Computed values

At the r2SCAN level, ordered In₀.₅Al₁.₅SeTe₂ [Imm2] (in the unit cell of InSb₃Se₂Te₄) shows an avg. NN distance r_NN of 2.843 angstrom and an average nearest-neighbor distance at the 6-coordinate Al site of 3.076 angstrom.
At the r2SCAN level, RaSr₂Hg₆As₆ [P-31m] (in the unit cell of RaSr₂Cd₆As₆) shows an avg. NN distance r_NN of 2.789 angstrom and an average nearest-neighbor distance at the 4-coordinate Hg site of 2.773 angstrom.
According to PBEsol, Sn₃Si₂C₃ [Fmm2] (in the unit cell of Ge₃Si₂C₃) has an avg. NN distance r_NN of 1.955 angstrom and an average nearest-neighbor distance at the 4-coordinate Sn site of 2.263 angstrom.
At the HSE06 level, CsMg₄SbAs₂ [P4/mmm] ((100)-plane biaxial strain: +2%, cell clamped out of plane) shows an avg. NN distance r_NN of 2.866 angstrom, a minimum distance from Mg to its nearest neighbors of 2.636 angstrom and a longest Mg–neighbour distance in the first coordination sphere of 3.255 angstrom.
According to r2SCAN, V₅Pd [P4/mmm] ((001)-plane biaxial strain: +1.6%, cell clamped out of plane) has an avg. NN distance r_NN of 2.591 angstrom, a minimum distance from V to its nearest neighbors of 2.550 angstrom and a longest V–neighbour distance in the first coordination sphere of 3.049 angstrom.
At the r2SCAN level, Nb₂WSi₃C₆ [P3m1] (strained +6.75% in shear between [11-20] and [0001]) shows an avg. NN distance r_NN of 1.940 angstrom, a minimum distance from C to its nearest neighbors of 1.893 angstrom and a longest C–neighbour distance in the first coordination sphere of 2.170 angstrom.
At the r2SCAN level, Sn4HgSeTe4 [I4mm] (+3% shear strain between [110] and [001]) shows an avg. NN distance r_NN of 2.994 angstrom, a minimum distance from Te to its nearest neighbors of 3.078 angstrom and a longest Te–neighbour distance in the first coordination sphere of 3.478 angstrom.
According to rev-vdW-DF2, Ge2MnSe4 [C2/m] (spins up-up-down) has an avg. NN distance r_NN of 2.534 angstrom.
At the r2SCAN level, TiTa₂Ge₂ [P4/mbm] (strained +2.25% in shear between [001] and [100]) shows an avg. NN distance r_NN of 2.579 angstrom, a minimum distance from Ti to its nearest neighbors of 2.632 angstrom and a longest Ti–neighbour distance in the first coordination sphere of 2.632 angstrom.
At the PBEsol level, Ag₂AuIn₄ [C2/m] (in the unit cell of Pd₂AuIn₄) shows an avg. NN distance r_NN of 2.736 angstrom and an average nearest-neighbor distance at the 8-coordinate Ag site of 2.776 angstrom.
According to r2SCAN, NbWC₂ [Pmm2] (+3% axial strain along [100] at fixed cross-section) has an avg. NN distance r_NN of 2.242 angstrom, a minimum distance from W to its nearest neighbors of 2.224 angstrom and a longest W–neighbour distance in the first coordination sphere of 2.259 angstrom.
According to r2SCAN, LaAuZn [Pnma] (in the unit cell of CaAuZn) has an avg. NN distance r_NN of 2.778 angstrom and an average nearest-neighbor distance at the 16-coordinate La site of 3.352 angstrom.
According to r2SCAN, 21R-SiC [R3m] (strained +6.75% in shear between [1-100] and [0001]) has an avg. NN distance r_NN of 1.867 angstrom, a minimum distance from C to its nearest neighbors of 1.863 angstrom and a longest C–neighbour distance in the first coordination sphere of 1.917 angstrom.
According to HSE06, In₃Ga₄P₆As [R3m] ((0001)-plane biaxial strain: +3%, cell clamped out of plane) has an avg. NN distance r_NN of 2.462 angstrom, a minimum distance from Ga to its nearest neighbors of 2.382 angstrom and a longest Ga–neighbour distance in the first coordination sphere of 2.519 angstrom.
At the r2SCAN level, PtBiSe [Pmn2₁] (strained +0.75% in shear between [001] and [100]) shows an avg. NN distance r_NN of 2.644 angstrom, a minimum distance from Pt to its nearest neighbors of 2.594 angstrom and a longest Pt–neighbour distance in the first coordination sphere of 2.748 angstrom.
According to r2SCAN, BaSrAgCuO4 [Pmmm] (+1.2% shear strain between [100] and [001]) has an avg. NN distance r_NN of 2.150 angstrom, a minimum distance from Ag to its nearest neighbors of 2.194 angstrom and a longest Ag–neighbour distance in the first coordination sphere of 2.194 angstrom.